First-principles data

the (110) FeRhPdZn surface (F-43m) (6.3 Å film) was studied in DFT-HSE06, where its total magnetic moment per atom equals 1.1 Bohr magnetons per atom.
Se substituting for Te (site 2 of 2) in ScTe (P63/mmc) (1 in 16) was studied in MS0, where its average DOS within approximately ±0.4 eV of the Fermi level equals 0.616 states/eV per atom.
The (110) surface of YPtGa4 (Cmcm) (12.2 Å film) was studied in GAM, where its average DOS within approximately ±0.2 eV of the Fermi level equals 0.397 states/eV per atom.
the (010) Ga5NPAs3 surface (Cm) (3.8 Å film) was studied in DFT-r2SCAN, where its surface energy σ equals 0.5 J/m^2.
the (010) Zn2SeTe surface (Cm) (8.3 Å film) was studied in HISS, where its ionization potential (IP) equals 6.3 eV.
Mo was studied in vdW-DF-cx, where its average DOS within approximately ±0.4 eV of the Fermi level equals 0.670 states/eV per atom.
The (100) surface of CaMnRhP2 (I-4m2) (7.9 Å film) was studied in DFT-r2SCAN, where its average DOS within approximately ±0.2 eV of the Fermi level equals 0.473 states/eV per atom, its DOS spin polarization near E_F equals -10.21 % and its maximum spin magnetic moment on a single atom equals 3.270 μ_B.
Within DFT-r2SCAN, the (110) surface of MgC2 (P42/mnm) (11.1 Å film) is found to have a surface energy σ of 0.8 J/m^2.